- bare Cu(111), C atom (in CH3; bonded to 3 H, and to 3 Cu of the surface) of reacted (3-dimethylaminopropyl)dimethylindium (split into C6H15InN (on Cu) and CH3 (on Cu)), coverage 1.14 per nm²: r2SCAN ΔSCF on r2SCAN+rVV10 geometries (remark: not checked against measurements; other products may be lower) core-level C 1s binding-energy shift (relative to C bonded to 3 H and In in gaseous InMe2(dmp), after adding the adsorbate-free surface's work function) -0.18 eV, initial-state part of the C 1s shift (relative to C bonded to 3 H and In in gaseous InMe2(dmp), after adding the adsorbate-free surface's work function) 2.50 eV, final-state (screening) part of the C 1s shift (relative to C bonded to 3 H and In in gaseous InMe2(dmp), after adding the adsorbate-free surface's work function) -2.68 eV
- NiCp2 adsorbed on Si-terminated NiSi2(111): optB88-vdW//rev-vdW-DF2 (remark: the same calculation in rev-vdW-DF2 missed its lab check) adsorption energy E_ads (negative = bound) -1.25 eV, E_form (ref. Ni(s), CH₄(g), H₂(g)) 11.62 eV
- gas-phase dissociative ionization e⁻ + SiMe3(acac) → SiMe3⁺ + acac + 2 e⁻, acac: acetylacetonato: ωB97M-V//ωB97X-D3(BJ) (remark: not checked against measurements) thermochemical threshold Eth(0 K) 10.33 eV
- amorphous InGaZnO4 (cooled at 270 K/ps), In atom (bonded to 6 O; 3.48 Å from the defect) at an O vacancy (charge 0; the missing O was bonded to 2 In and 1 Ga; nearest metals Ga at 1.6 Å, In at 1.7 Å, In at 2.5 Å, In at 3.5 Å and In at 3.5 Å): r²SCAN (remark: not checked against measurements; a learned potential made the glass; with the core hole its sign may differ) ΔEB(In 1s, initial state) with respect to the pristine-film In average -0.24 eV, initial-state ΔBE(In 1s) vs. the same atom without the defect 0.01 eV